Calculated properties

Calculations on the point defect V<sub>Cl</sub><sup>0</sup> in orthorhombic TiClI<sub>2</sub> in Ama2, #40 (supercell size: 32 atoms) with r2SCAN+D3(BJ) yield an average outward movement of the atoms coordinating the defect site of 0.452 angstrom and a largest displacement magnitude among host-lattice atoms of 0.473 angstrom.

With r2SCAN meta-GGA, we obtain for the (11-20) surface of hexagonal V<sub>4</sub>AuSiC<sub>2</sub> in P-6m2, #187 (film thickness 7.3 Å) an average nearest-neighbor distance ⟨d<sub>NN</sub>⟩ of 2.116 angstrom, a slab thickness between the outermost nuclei of 6.108 angstrom and a smallest interatomic separation of 1.882 angstrom.

Calculations on Sc3GaO in P63/mmc with DFT (PBEsol) yield an elastic stiffness c33 of 201.4 GPa, an elastic stiffness c44 of 53.25 GPa, a Voigt-Reuss-Hill Poisson ratio ν<sub>VRH</sub> of 0.226, a v<sub>L</sub> (polycrystal) of 6.378 km s⁻¹, an isotropic aggregate V<sub>S</sub> of 3.793 km s⁻¹ and a Debye temperature from elastic constants of 494.6 K.

Calculations on the point defect Hg<sub>Au</sub> in tetragonal Pd<sub>2</sub>NiAu in P4/mmm, #123 (1 of 8 replaced) with DFT-LDA (remark: doubtful: the average over energy may be far from the value at the Fermi level itself, and can even change the other way) yield a degree of spin polarisation around E<sub>F</sub> of -40.23 %.

With Stillinger-Weber (force field), we obtain for monoclinic CdHg<sub>5</sub>S<sub>2</sub>Se<sub>2</sub>Te<sub>2</sub> in C2, #5 a bulk modulus B<sub>0</sub> of 51 GPa.

Calculations on orthorhombic ZrIBr<sub>2</sub> in Ama2, #40 with HSE06+D3(BJ) (remark: doubtful: the cell's symmetry or starting geometry may have kept it from a lower structure) yield an electronic density of states near the Fermi level (within about 0.4 eV) of 0.171 states/eV per atom.

Calculations on the point defect V<sub>Hf</sub><sup>0</sup> in hexagonal Hf<sub>2</sub>CSe in P6<sub>3</sub>/mmc, #194 (supercell size: 32 atoms) with HSE06 hybrid DFT yield an electronic density of states near the Fermi level (within about 0.4 eV) of 0.178 states/eV per atom.

With PET-OMat-S (machine-learned potential), we obtain for a neutral Sn vacancy (next to 2 Ge and 2 Sn) in Sn2Ge5 in P-1 (28-atom cell, Sn-rich) a formation energy of 1.6 eV.

Calculations on the point defect Sc<sub>V</sub><sup>0</sup> in hexagonal ScV<sub>2</sub>B<sub>6</sub> in P6/mmm, #191 (27-site supercell, all Δμ = 0 relative to the elemental phases) with DFT-LDA (remark: doubtful: it includes the strain energy of another functional's geometry) yield a formation energy of -0.7 eV.

Calculations on the point defect Ge<sub>As</sub> in orthorhombic ordered AlP<sub>0.75</sub>As<sub>0.125</sub>Sb<sub>0.125</sub> in Amm2, #38 (1 of 4 replaced) with r2SCAN meta-GGA yield a unit cell dimension a of 7.839 angstrom, a lattice parameter b of 7.925 angstrom, a lattice constant c of 11.24 angstrom, an average nearest-neighbor distance at the 4-coordinate dopant site of 2.427 angstrom and an atomic volume change ΔΩ/Ω<sub>0</sub> of 0.070 %.

With optB88-vdW, we obtain for the (11-20) surface of trigonal Sn<sub>2</sub>Ge<sub>3</sub>C in P3m1, #156 (film thickness 7.9 Å) an electron affinity of 4.3 eV.

Calculations on the (110) surface of Heusler Ni<sub>2</sub>CuSb (film thickness 4.2 Å) with HSE06 hybrid DFT yield a calculated E<sub>gap</sub> of 0.0 eV.

With HSE06 hybrid DFT, we obtain for the (11-20) surface of hexagonal ordered ScTe<sub>0.5</sub>Se<sub>0.5</sub> in P-6m2, #187 (film thickness 3.9 Å) (remark: doubtful: it includes the strain energy of another functional's geometry) a surface energy γ of 0.5 J/m^2.

Calculations on the (001) surface of Mg3RhGa2 in Immm (7.7 Å film) with HSE06 hybrid DFT yield an electronic density of states near the Fermi level (within about 0.2 eV) of 0.462 states/eV per atom.

Calculations on O substituting for N in Mo3N2 in R-3m (1 in 14) with DFT-LDA yield an electronic density of states near the Fermi level (within about 0.4 eV) of 0.563 states/eV per atom.

With r2SCAN meta-GGA, we obtain for Au substituting for Ru (site 5 of 11) in Ru11Rh3 in P3m1 (9.09% Au) a unit cell dimension a of 2.715 angstrom, a lattice constant c of 30.35 angstrom, an average nearest-neighbor distance at the 12-coordinate dopant site of 2.802 angstrom and an atomic volume change ΔΩ/Ω<sub>0</sub> of 2.165 %.

With DFT (PBEsol), we obtain for the point defect V<sub>Sc</sub><sup>0</sup> (site 2 of 2) in monoclinic YSc<sub>3</sub>Al<sub>2</sub>N<sub>6</sub> in P2/m, #10 (24-site supercell, all Δμ = 0 relative to the elemental phases) (remark: doubtful: a reported test of magnetic order or of stability may not show what is said of it) a formation energy of 8.3 eV.

Calculations on rhombohedral Mg<sub>4</sub>Pt<sub>2</sub>Ag in R-3m, #166 with HSEsol yield an electronic density of states near the Fermi level (within about 0.2 eV) of 0.309 states/eV per atom.

With DFT (PBEsol), we obtain for the point defect Co<sub>Pt</sub> in hexagonal Mg<sub>2</sub>Sc<sub>3</sub>Pt<sub>3</sub> in P6<sub>3</sub>/mcm, #193 (1 of 12 replaced) a ΔE<sub>sub</sub> of 2.3 eV.

Calculations on a free-standing 2D crystal of monoclinic ScBi<sub>2</sub>SbSe<sub>6</sub> in Cm, #8 (2 monolayers) with r2SCAN meta-GGA (remark: doubtful) yield an electron affinity of 5.2 eV.

With mBEEF, we obtain for the point defect V<sub>Sc</sub><sup>0</sup> in orthorhombic ScGaAlN<sub>3</sub> in Cmc2<sub>1</sub>, #36 (24-site supercell, all Δμ = 0 relative to the elemental phases) (remark: doubtful: it includes the strain energy of another functional's geometry) a formation energy of 8.7 eV.

With DFT (PBEsol), we obtain for a (100) thin film of HfPt<sub>2</sub>Cu (t<sub>film</sub> ≈ 8 Å, surface ∥ parent {110}_tet, Ag replacing the outermost Cu) a workfunction of 4.7 eV.

Calculations on the (11-20) surface of hexagonal YAu<sub>2</sub>In in P6<sub>3</sub>/mmc, #194 (film thickness 9.4 Å) with r2SCAN meta-GGA yield a workfunction of 4.1 eV.

Calculations on the point defect Sn<sub>Ga</sub> (site 2 of 2) in rhombohedral Ga<sub>2</sub>AlB<sub>2</sub>As<sub>5</sub> in R3m, #160 (1 of 6 replaced) with DFT-LDA (remark: doubtful: it includes the strain energy of another functional's geometry) yield a ΔE<sub>sub</sub> of 1.6 eV.